DFT results

Q: What does HSE06 hybrid DFT give for the (F_O + H_i) complex in cubic yttrium(III) oxide (charge -1, spin 1/2, about C1 symmetry, nucleus: Y with 5 O at 2.20 to 2.34 Å and 1 F at 2.35 Å, with the most spin) (remark: hardly checked against measurements for such a metal; the orbital term is left out, and may be large; the isotropic part lacks core polarization)?
A: The isotropic part of the ⁸⁹Y hyperfine tensor is -53.8 MHz and the anisotropic ⁸⁹Y hyperfine parameter b (A∥ = a + 2b) is -2.63 MHz.